Formula & Symmetry & Case & Functional & Remark & Result \\
\hline
MoTiSe$_{3}$Te & P3m1, No. 156 & - & PBE+rVV10L & doubtful: it includes the strain energy of another functional's geometry & formation energy -0.72 eV per atom \\
ScLiBa$_{2}$O$_{4}$ & P4/mmm, No. 123 & +0.5% biaxial strain in the (001) plane & DFT (PBEsol) & - & lattice parameter along the a axis 4.129 Å; lattice parameter c 7.983 Å; volumetric mass density 4.764 g/cm^3; ⟨d$_{NN}$⟩ 2.125 Å; shortest O–neighbor distance in the first coordination shell 1.771 Å; distance from O to its farthest first-shell neighbor 2.065 Å \\
SnSc$_{2}$CdO$_{6}$ & P-6m2, No. 187 & - & DFT (PBEsol) & - & volume 13.2 A^3/atom \\
Mo$_{2}$W & P-3m1, No. 164 & +0.5% biaxial strain in the (0001) plane & r2SCAN meta-GGA & - & volume 15.9 A^3/atom \\